DFT results

[r2SCAN] Al4Pu4O11 (Pm): valence-band effective DOS at 300 K = 6.3e+19 per cm³, energy separation to the next valence band of the same spin = 0.58 eV, E_VBM − E_VBM(opposite spin) = 0.03 eV
[r2SCAN+rVV10] Na5UTe5 (C2/m): E_f = -1.00 eV per atom
[r2SCAN+rVV10] RbAuUTe3 (Cmcm): average QTAIM charge of Rb = 0.79 e, average QTAIM charge of Au = -0.41 e, average QTAIM charge of U = 1.78 e, average QTAIM charge of Te = -0.72 e
[HSE06] C22H24CoN4O8 (P-1): calculated bandgap energy = 3.96 eV
[r2SCAN] CaLaCuSi3 (Fmmm): occupation n_3p per Si atom = 3.2, occupied Si 3p band center relative to the Fermi level = -3.19 eV
[r2SCAN] Zr2RuPtBi2 (I-42d): avg. Bader vol. (Zr) = 15.7 Å^3, avg. Bader vol. (Ru) = 22.9 Å^3, avg. Bader vol. (Pt) = 26.0 Å^3, avg. Bader vol. (Bi) = 27.1 Å^3
[r2SCAN] ZrPd3Zn2 (P-3m1): shear modulus = 17.9 GPa, modulus of elasticity = 51.6 GPa, Poisson ratio (ν) = 0.44, D_calc = 9.64 g cm⁻³, inverse volume compressibility = 153 GPa, elastic anisotropy (universal index) = 33
[r2SCAN] ZnTa2O6 (P321): m*_DOS (electrons) = 4.3 m_0, effective density of states in the conduction band at 300 K = 2.2e+20 per cm³, energy difference between the first and second conduction bands = 0.17 eV, effective mass of holes = 2.6 m_0, hole DOS effective mass = 3.4 m_0, valence-band effective DOS at 300 K = 1.6e+20 per cm³
[r2SCAN] Li2AgAsO4 (I-42m): occupation n_2p per O atom = 5.1, occupied O 2p band center relative to the valence band maximum = -3.58 eV
[r2SCAN] BaMgZn2Si2 (P-3m1): absolute value of eQV_zz/h at the magnesium nucleus = 0.364 MHz, highest Mg NQR frequency = 0.109 MHz, principal component of the electric field gradient at the zinc site = 8.73 ×10²¹ V/m², EFG asymmetry parameter η at the Zn site = 0.00, absolute value of eQV_zz/h at the zinc nucleus = 25.7 MHz, highest Zn NQR frequency = 7.72 MHz
[r2SCAN+rVV10 shifted to the HSE06 gap] C11H10O3 (P21): b-axis refractive index at 589 nm = 1.57, refractive index for 589 nm light polarised at an angle of 27° to the a-axis = 1.87, RI at 589 nm (18° from the c axis) = 2.59
[r2SCAN] PdAu3Ga2 (C2/m): atomic volume = 16.7 Å³/atom